Simulation summary

## MnPtSe4 [C2/m]
rev-vdW-DF2+U results
remark: not the ground state
theoretical bandgap: 0.00 eV